First-principles data

Within DFT-r2SCAN, the 119Sn nuclear gamma resonance (NGR) spectrum of Ag-Ga-Sn compound AgGa₂Sn₂ (#127) is found to have a Sn isomer shift relative to CaSnO₃ or SnO₂ of 2.88 mm/s, a QS(Sn) of -0.66 mm/s, an electric field gradient Vzz at Sn of 7.95 ×10²¹ V/m² and a η of the EFG at Sn of 0.06.
The 119Sn nuclear gamma resonance (NGR) spectrum of Sr-Ag-Ga-Sn compound Sr₂Ag₄Ga₃Sn (#115) was studied in DFT-r2SCAN, where its Sn isomer shift relative to CaSnO₃ or SnO₂ equals 2.05 mm/s, its QS(Sn) equals 1.13 mm/s, its electric field gradient Vzz at Sn equals -13.6 ×10²¹ V/m² and its η of the EFG at Sn equals 0.00.
The 119Sn nuclear gamma resonance (NGR) spectrum of Ag-Au-Sn compound Ag₂AuSn (#119) was studied in DFT-r2SCAN, where its Sn isomer shift relative to CaSnO₃ or SnO₂ equals 2.26 mm/s, its QS(Sn) equals -0.32 mm/s, its electric field gradient Vzz at Sn equals 3.91 ×10²¹ V/m² and its η of the EFG at Sn equals 0.00.
Within DFT-r2SCAN, the 119Sn nuclear gamma resonance (NGR) spectrum of Sc-Co-Pt-Sn compound ScCoPtSn (#216) is found to have a Sn isomer shift relative to CaSnO₃ or SnO₂ of 1.26 mm/s and a QS(Sn) of 0.00 mm/s.
The 119Sn Mössbauer spectrum of Ca2Pd2Sn (Immm) was studied in DFT-r2SCAN, where its Sn isomer shift relative to CaSnO₃ or SnO₂ equals 1.73 mm/s, its QS(Sn) equals -0.22 mm/s, its electric field gradient Vzz at Sn equals 2.40 ×10²¹ V/m² and its η of the EFG at Sn equals 0.73.
Within r2SCAN+rVV10, the 119Sn Mössbauer spectrum of C20H15AuN2Sn (C2/c) is found to have a Sn isomer shift relative to CaSnO₃ or SnO₂ of 1.29 mm/s, a QS(Sn) of -3.91 mm/s, an electric field gradient Vzz at Sn of 47.2 ×10²¹ V/m² and a η of the EFG at Sn of 0.00.
Within DFT-r2SCAN, the 119Sn nuclear gamma resonance (NGR) spectrum of Sc-Co-Sn compound Sc₂CoSn₂ (#72) is found to have a Sn isomer shift relative to CaSnO₃ or SnO₂ of 1.82 mm/s, a QS(Sn) of 1.09 mm/s, an electric field gradient Vzz at Sn of -12.5 ×10²¹ V/m² and a η of the EFG at Sn of 0.58.
The 119Sn nuclear gamma resonance (NGR) spectrum of Y-Al-Sn compound Y₅Al₂Sn (#140) was studied in DFT-r2SCAN, where its Sn isomer shift relative to CaSnO₃ or SnO₂ equals 1.70 mm/s, its QS(Sn) equals -0.12 mm/s, its electric field gradient Vzz at Sn equals 1.39 ×10²¹ V/m² and its η of the EFG at Sn equals 0.00.
The 119Sn nuclear gamma resonance (NGR) spectrum of scandium zinc tin oxide Sc₄ZnSnO (#63) was studied in DFT-r2SCAN, where its Sn isomer shift relative to CaSnO₃ or SnO₂ equals 1.75 mm/s, its QS(Sn) equals 0.35 mm/s, its electric field gradient Vzz at Sn equals -4.25 ×10²¹ V/m² and its η of the EFG at Sn equals 0.04.
The 119Sn nuclear gamma resonance (NGR) spectrum of lanthanum tin antimonide La₂SnSb₄ (#115) was studied in r2SCAN+rVV10, where its Sn isomer shift relative to CaSnO₃ or SnO₂ equals 2.80 mm/s, its QS(Sn) equals 0.05 mm/s, its electric field gradient Vzz at Sn equals -0.59 ×10²¹ V/m² and its η of the EFG at Sn equals 0.00.
Within DFT-r2SCAN, the 119Sn Mössbauer spectrum of CaSnB (P-6m2) is found to have a Sn isomer shift relative to CaSnO₃ or SnO₂ of 1.47 mm/s, a QS(Sn) of 0.10 mm/s, an electric field gradient Vzz at Sn of -1.22 ×10²¹ V/m² and a η of the EFG at Sn of 0.00.
The 119Sn nuclear gamma resonance (NGR) spectrum of Mg-V-Sn compound Mg₁₄VSn (#38) was studied in DFT-r2SCAN, where its Sn isomer shift relative to CaSnO₃ or SnO₂ equals 2.09 mm/s, its QS(Sn) equals 0.63 mm/s, its electric field gradient Vzz at Sn equals -6.75 ×10²¹ V/m² and its η of the EFG at Sn equals 0.89.
Within DFT-r2SCAN, the 119Sn Mössbauer spectrum of RhInSn2 (Cmcm) is found to have a Sn isomer shift relative to CaSnO₃ or SnO₂ of 2.08 mm/s, a QS(Sn) of -0.56 mm/s, an electric field gradient Vzz at Sn of 6.74 ×10²¹ V/m² and a η of the EFG at Sn of 0.20.
Within DFT-r2SCAN, the 119Sn nuclear gamma resonance (NGR) spectrum of La-Sc-Pt-Sn compound LaScPt₂Sn₂ (#164) is found to have a Sn isomer shift relative to CaSnO₃ or SnO₂ of 1.63 mm/s, a QS(Sn) of -1.08 mm/s, an electric field gradient Vzz at Sn of 13.0 ×10²¹ V/m² and a η of the EFG at Sn of 0.00.
Within DFT-r2SCAN, the 119Sn Mössbauer spectrum of Co3InSn2 (P6/mmm) is found to have a Sn isomer shift relative to CaSnO₃ or SnO₂ of 1.68 mm/s, a QS(Sn) of 1.72 mm/s, an electric field gradient Vzz at Sn of -20.6 ×10²¹ V/m² and a η of the EFG at Sn of 0.17.
The 119Sn nuclear gamma resonance (NGR) spectrum of Mg-In-Sn compound Mg₉In₂Sn (#123) was studied in DFT-r2SCAN, where its Sn isomer shift relative to CaSnO₃ or SnO₂ equals 2.07 mm/s.
The 119Sn Mössbauer spectrum of Ru4Ga3Sn (P4/mmm) was studied in DFT-r2SCAN, where its Sn isomer shift relative to CaSnO₃ or SnO₂ equals 1.16 mm/s, its QS(Sn) equals -0.02 mm/s, its electric field gradient Vzz at Sn equals 0.27 ×10²¹ V/m² and its η of the EFG at Sn equals 0.00.
The 119Sn nuclear gamma resonance (NGR) spectrum of Ba-Zn-Sn-Bi compound BaZn₂SnBi (#129) was studied in r2SCAN+rVV10, where its Sn isomer shift relative to CaSnO₃ or SnO₂ equals 1.79 mm/s, its QS(Sn) equals -0.04 mm/s, its electric field gradient Vzz at Sn equals 0.49 ×10²¹ V/m² and its η of the EFG at Sn equals 0.00.
Within DFT-r2SCAN, the 119Sn nuclear gamma resonance (NGR) spectrum of Y₃RhIr₂Zn₂Sn (#38) is found to have a Sn isomer shift relative to CaSnO₃ or SnO₂ of 1.71 mm/s, a QS(Sn) of -0.17 mm/s, an electric field gradient Vzz at Sn of 2.00 ×10²¹ V/m² and a η of the EFG at Sn of 0.30.
The 119Sn nuclear gamma resonance (NGR) spectrum of cesium cadmium tin fluoride Cs₂CdSnF₆ (#123) was studied in DFT-r2SCAN, where its Sn isomer shift relative to CaSnO₃ or SnO₂ equals 4.44 mm/s, its QS(Sn) equals -0.53 mm/s, its electric field gradient Vzz at Sn equals 6.36 ×10²¹ V/m² and its η of the EFG at Sn equals 0.00.
The 119Sn nuclear gamma resonance (NGR) spectrum of Zr-Sn compound Zr₅Sn (#65) was studied in DFT-r2SCAN, where its Sn isomer shift relative to CaSnO₃ or SnO₂ equals 1.51 mm/s, its QS(Sn) equals -0.19 mm/s, its electric field gradient Vzz at Sn equals 2.23 ×10²¹ V/m² and its η of the EFG at Sn equals 0.25.
The 119Sn Mössbauer spectrum of Y2Zn3Sn (Pmm2) was studied in DFT-r2SCAN, where its Sn isomer shift relative to CaSnO₃ or SnO₂ equals 1.76 mm/s, its QS(Sn) equals -0.82 mm/s, its electric field gradient Vzz at Sn equals 9.84 ×10²¹ V/m² and its η of the EFG at Sn equals 0.04.
The 119Sn Mössbauer spectrum of TiSnTe2 (R-3m) was studied in r2SCAN+rVV10, where its Sn isomer shift relative to CaSnO₃ or SnO₂ equals 3.18 mm/s, its QS(Sn) equals -0.98 mm/s, its electric field gradient Vzz at Sn equals 11.8 ×10²¹ V/m² and its η of the EFG at Sn equals 0.00.
The 119Sn nuclear gamma resonance (NGR) spectrum of Y-Ir-Pd-Sn compound Y₃IrPd₂Sn₃ (#189) was studied in DFT-r2SCAN, where its Sn isomer shift relative to CaSnO₃ or SnO₂ equals 1.61 mm/s, its QS(Sn) equals -0.56 mm/s, its electric field gradient Vzz at Sn equals 6.72 ×10²¹ V/m² and its η of the EFG at Sn equals 0.05.